Simulation summary

optB88-vdW predicts that Ga$_3$InSe$_3$S (space group P3m1, No. 156) has a reciprocal of the direction-averaged inverse hole effective mass of 0.217 m₀.